Within r2SCAN+rVV10, a neutral Ca vacancy (next to 1 Ca, 3 La and 12 Ni) in Ca3LaNi8 (R3m) (36-atom cell, from the pure elements) is found to have a formation energy of 0.4 eV.
Within PET-OMat-S (machine-learned potential), a neutral vacancy on the Si sublattice (V(Si)) in IrRhCuSi (F-43m, no. 216) (32-atom supercell, elemental reference states) is found to have a formation energy of 3.4 eV.
A neutral vacancy on the Rh sublattice (V(Rh)) (site 4 of 4) in Ir2Rh9Pt (P4/mmm, no. 123) (48-atom supercell, elemental reference states) was studied in DFT (r2SCAN), where its formation energy equals 1.6 eV.
A neutral Si vacancy in Ca2IrSi (R3m) (28-atom cell, from the pure elements) was studied in BEEF-vdW, where its formation energy equals 1.9 eV.
Within hybrid DFT (HSE06), a neutral Y interstitial in Y4AlS3 (Cmmm) (32-atom cell, from the pure elements) (remark: doubtful: it includes the strain energy of another functional's geometry) is found to have a formation energy of 4.4 eV.
A neutral interstitial H atom (H(i)) in Na2NiPbO4 (P2/m, no. 10) (32-atom supercell, elemental reference states) was studied in DFT (LDA) (remark: doubtful: it includes the strain energy of another functional's geometry), where its formation energy equals -0.2 eV.
Within r2SCAN+D3(BJ)-ATM, a neutral vacancy on the In sublattice (V(In)) (12-fold site) in Rh2In5 (C2/m, no. 12) (supercell size: 28 atoms, chemical potential limit: Rh-rich) (remark: doubtful: it includes the strain energy of another functional's geometry) is found to have a formation energy of 0.5 eV.
Within PET-OMAD-S (machine-learned potential), a neutral vacancy on the Te sublattice (V(Te)) (next to 4 Sr and 2 Y) in Sr4YTe5 (I4/m, no. 87) (30-atom supercell, elemental reference states) is found to have a formation energy of 3.8 eV.
Within MACE-MPA-0 (machine-learned potential), a neutral interstitial N atom (N(i)) in CaPdIn (P31m, no. 157) (27-atom supercell, elemental reference states) is found to have a formation energy of 0.6 eV.
A neutral vacancy on the N sublattice (V(N)) (site 1 of 2) in Ga6N2P3As (P3m1, no. 156) (36-atom supercell, elemental reference states) was studied in DFT (r2SCAN), where its formation energy equals 1.5 eV.
Within DFT (LDA), a neutral O interstitial in scheelite-type YVO4 (I41/a) (24-atom cell, from the pure elements) (remark: doubtful: it includes the strain energy of another functional's geometry) is found to have a formation energy of 1.1 eV.
A neutral vacancy on the B sublattice (V(B)) (site 4 of 4) in B2NP (R3m, no. 160) (32-atom supercell, elemental reference states) was studied in DFT (r2SCAN), where its formation energy equals 2.8 eV.
A neutral Al-on-N antisite in Y9Al3N2 (P-3m1) (28-atom cell, from the pure elements) was studied in hybrid DFT (HSE06) (remark: doubtful: it includes the strain energy of another functional's geometry), where its formation energy equals 7.2 eV.
A neutral vacancy on the F sublattice (V(F)) (6-fold site) in Cs2MoF5 (P4/mmm, no. 123) (32-atom supercell, elemental reference states) was studied in DFT (r2SCAN) (remark: doubtful), where its formation energy equals 4.7 eV.
Within DFT (r2SCAN), neutral Au on the Sc site (Au(Sc)) in ScPtAu (I4mm, no. 107) (27-atom supercell, elemental reference states) is found to have a formation energy of 3.0 eV.
A neutral interstitial F atom (F(i)) in In8PAs6Sb (Pmm2, no. 25) (32-atom supercell, elemental reference states) was studied in DFT-PBEsol, where its formation energy equals -2.1 eV.
A neutral interstitial O atom (O(i)) in InGaNAs (Cm, no. 8) (32-atom supercell, elemental reference states) was studied in DFT (r2SCAN), where its formation energy equals -1.6 eV.
Neutral Pb on the Br site (Pb(Br)) (site 2 of 2) in Na2PbMnBr6 (R3, no. 146) (30-atom supercell, elemental reference states) was studied in DFT-PBEsol, where its formation energy equals 3.9 eV.
Within DFT-PBEsol, neutral Ni on the Pd site (Ni(Pd)) in TiPdNiSn (F-43m, no. 216) (32-atom supercell, elemental reference states) is found to have a formation energy of 0.2 eV.
A neutral vacancy on the Pt sublattice (V(Pt)) (site 1 of 5) in Pt5Cu3 (P1, no. 1) (supercell size: 24 atoms, chemical potential limit: Cu-rich) was studied in DFT (r2SCAN), where its formation energy equals 1.2 eV.
Within DFT-PBEsol, a neutral vacancy on the Co sublattice (V(Co)) (next to 8 Co, 2 Pt and 2 Rh) in RhCo6Pt (P4/mmm, no. 123) (32-atom supercell, elemental reference states) is found to have a formation energy of 1.8 eV.
Within hybrid DFT (HSE06), a neutral vacancy on the Au sublattice (V(Au)) (site 1 of 3) in Au3Cu5Sn8 (P3m1, no. 156) (48-atom supercell, elemental reference states) (remark: doubtful: it includes the strain energy of another functional's geometry) is found to have a formation energy of 1.0 eV.
Within hybrid DFT (HSE06), a neutral vacancy on the Ce sublattice (V(Ce)) (21-fold site) in CeNiB4 (I4/mmm, no. 139) (24-atom supercell, elemental reference states) (remark: doubtful: it includes the strain energy of another functional's geometry) is found to have a formation energy of 5.4 eV.
Within vdW-DF-cx, a neutral vacancy on the Co sublattice (V(Co)) in Mg2RuCoSb2 (C2/c, no. 15) (24-atom supercell, elemental reference states) (remark: doubtful: it includes the strain energy of another functional's geometry) is found to have a formation energy of 0.1 eV.
Neutral Te on the Sn site (Te(Sn)) (next to 3 S and 3 Se) in Sn4S3Se4Te (R3m, no. 160) (24-atom supercell, elemental reference states) was studied in optB88-vdW (remark: doubtful: it includes the strain energy of another functional's geometry), where its formation energy equals 1.3 eV.
A neutral Li interstitial in MgCd2Te3 (P3m1) (36-atom cell, from the pure elements) was studied in PET-OMat-S (machine-learned potential), where its formation energy equals -0.5 eV.
Within optB88-vdW, a neutral native Sc interstitial (Sc(i)) in ScIn2S4 (Imma, no. 74) (28-atom supercell, elemental reference states) (remark: doubtful: it includes the strain energy of another functional's geometry) is found to have a formation energy of -3.0 eV.
A neutral interstitial O atom (O(i)) in Ta4Rh3 (P6/mmm, no. 191) (supercell size: 28 atoms, chemical potential limit: Ta-rich) was studied in r2SCAN+D3(BJ)-ATM (remark: doubtful: it includes the strain energy of another functional's geometry), where its formation energy equals -2.9 eV.
Within hybrid DFT (HSE06), neutral Sn on the Se site (Sn(Se)) (site 4 of 4) in Pb7SnSe8 (P-1, no. 2) (32-atom supercell, elemental reference states) (remark: doubtful: it includes the strain energy of another functional's geometry) is found to have a formation energy of 3.1 eV.
Neutral Co on the Sb site (Co(Sb)) (site 2 of 3) in Co4AsSb3 (Pmm2, no. 25) (32-atom supercell, elemental reference states) was studied in MS1 (remark: doubtful: it includes the strain energy of another functional's geometry), where its formation energy equals 1.1 eV.
A neutral native Nb interstitial (Nb(i)) in NbWIrO9 (P3, no. 143) (36-atom supercell, elemental reference states) was studied in GAM (remark: doubtful: it includes the strain energy of another functional's geometry), where its formation energy equals -7.4 eV.
Within DFT (r2SCAN), a neutral vacancy on the Cr sublattice (V(Cr)) in InCr4NiSe8 (F-43m, no. 216) (28-atom supercell, elemental reference states) (remark: doubtful) is found to have a formation energy of 2.9 eV.